Simulation summary

When ordered Ta$_{0.5}$Nb$_{0.5}$C in P$\bar{6}$m2, hexagonal (uniaxially strained by +3% along [11$\bar{2}$0]) is calculated with PET-OMat-S (machine-learned potential), the mean atomic volume is 13.3 Å³ per atom.

We ran PBE on ordered In$_{0.5}$Ga$_{0.5}$N in P3m1, trigonal (uniaxially strained by -3% along [1$\bar{1}$00]) and found that its mean atomic volume is 13.7 Å³ per atom.

We ran HSE06 on MnFeAuAl in F$\bar{4}$3m, cubic (lattice fixed to that of MnFeNiAl) and found that its net spin moment is 1.25 μB/atom.

We ran r2SCAN on Ti2GaAl in P4/mmm and found that its near-Fermi-level density of states (DOS, window half-width ≈ 0.2 eV) is 0.715 states/eV per atom and its mean carrier speed at the Fermi energy is 4.020 10⁵ m/s.

When Ga$_4$Al$_3$N$_7$ in R3m, rhombohedral is calculated with PBEsol, the calculated density is 4.944 g/cm^3, the mean NN distance is 1.913 Å, the a is 3.144 Å, the length of lattice vector c is 53.90 Å and the mean bond length between the N site and its 4 nearest neighbours is 1.925 Å.

When α-Si$_3$N$_4$ ((0001) in-plane biaxial strain of -2.4%, no out-of-plane cell relaxation) is calculated with MACE-MPA-0 (machine-learned potential), the strain-induced change in total energy is 20.78 meV per atom and the mean biaxial stress (tension positive) is -13.71 GPa.

When ordered Hf$_{0.5}$Ti$_{0.5}$O$_2$ in P2$_1$/c, monoclinic (uniaxially strained by +2% along [100]) is calculated with PET-MAD-S 1.6 (machine-learned potential), the min. optical phonon freq. at Γ (imag. as negative) is -153.6 1/cm.

When La$_2$RuAlO$_6$ in P4/mmm, tetragonal is calculated with LDA, the near-Fermi-level density of states (DOS, window half-width ≈ 0.2 eV) is 0.351 states/eV per atom.

We ran PBE on Li2TaNbO6 in R3 (remark: doubtful) and found that its electron band mass is 1.43 m0.

We ran PBEsol on KLaSnNbO$_6$ in F$\bar{4}$3m, cubic (pressure: 2.5 GPa) and found that its a is 8.037 Å, its calculated density is 6.214 g/cm^3, its mean NN distance is 2.166 Å and its mean bond length between the Sn site and its 6 nearest neighbours is 2.025 Å.

When inverse Heusler Mn$_2$CoAl in F$\bar{4}$3m, cubic ((001) in-plane biaxial strain of +2.4%, no out-of-plane cell relaxation) is calculated with PBEsol (remark: doubtful), the largest atomic spin magnetic moment is 2.604 μB, the strain-induced change in total energy is 15.32 meV per atom and the mean biaxial stress (tension positive) is 8.670 GPa.

We ran PBEsol on InGaPSb in Pmm2, orthorhombic and found that its min. optical phonon freq. at Γ (imag. as negative) is 52.50 1/cm.

We ran PBE on Zn4S2SeTe in P1 (P1 order with 50% unlike pairs) and found that its energy relative to the ordered Cm structure is 6.332 meV per atom.

We ran PBEsol on Pb$_2$FeNbO$_6$ in P4/mmm, tetragonal (uniaxially strained by +1.6% along [001]) and found that its mean transverse strain ε$_{trans}$ is -0.279 %.

When NbMoN$_2$ in P$\bar{6}$m2, hexagonal (-1% equibiaxial strain in (0001)) is calculated with PW91, the near-Fermi-level density of states (DOS, window half-width ≈ 0.2 eV) is 0.487 states/eV per atom, the mean carrier speed at the Fermi energy is 3.689 10⁵ m/s, the strain-induced change in total energy is 4.199 meV per atom and the mean biaxial stress (tension positive) is -6.534 GPa.

We ran rev-vdW-DF2 on NbV$_4$C$_3$ in P6$_3$/mmc, hexagonal (pressure: 5 GPa) and found that its near-Fermi-level density of states (DOS, window half-width ≈ 0.4 eV) is 0.612 states/eV per atom.